Calculated properties

With AM05, we obtain for tetragonal TiPbO₃ (-1.2% [100] uniaxial strain) a strain-induced change in total energy of 0.940 meV per atom and a σ (uniaxial, tension positive) of -1.674 GPa.
Calculations on Al₂Co₃Ge (No. 65) with vdW-DF2 yield a net magnetic moment μ of 0.24 μB per atom.
Calculations on Li2Nb2Se3O (P3m1) with MACE-MPA-0 (machine-learned potential) yield a lowest optical phonon frequency at Γ (imaginary shown as negative) of -55.81 cm⁻¹.
Calculations on HgAsOSe (No. 5) with r²SCAN (remark: doubtful: it relaxed to a cell whose proportions differ from the given one's by over 8%) yield an E_form of -0.51 eV atom⁻¹.
With SevenNet-l3i5 (machine-learned potential), we obtain for AlRuW₂ (No. 139) (remark: doubtful: the cell is unstable against strain in DFT) a K0 of 257 GPa.
With PBEsol, we obtain for Al₃InAs₄ (No. 160) (remark: without LO-TO splitting) a top zone-centre optical mode of 372 cm⁻¹.
With rVV10, we obtain for GeSn₃S₇Se (No. 156) a K0 of 37 GPa.
Calculations on Sr2IrGa (R3m) with PBEsol yield an E_form of -0.42 eV atom⁻¹.
Calculations on CuRu₂Sc₃ (No. 65) with PBEsol yield an electronic density of states near the Fermi level (within about 0.2 eV) of 0.436 states/eV per atom, a Hill shear modulus of 59.52 GPa, an isotropic Young's modulus in the Voigt–Reuss–Hill (VRH) scheme of 155.9 GPa, a direction-averaged Drude plasma frequency of 4.330 eV, a bulk resistivity × MFP, directional mean of 13.90 10⁻¹⁶ Ω m² and a ν_VRH of 0.309.
With DSH+SOC, we obtain for Ga3Al3TeSe2S3 (P31m) (-2% biaxial strain in the (0001) plane) a calculated electronic band gap of 2.10 eV.
Calculations on hexagonal Co₂Ge with WC yield an electronic density of states near the Fermi level (within about 0.2 eV) of 1.010 states/eV per atom.
With ωB97X, we obtain for Ba2LaTaO6 (R-3) (+1.6% uniaxial strain along [1-100]) (remark: doubtful: the cells may differ in a second way, such as a distortion that only some of them made, so their differences needn't come from the stated change) a calculated Eg^dir of 10.30 eV.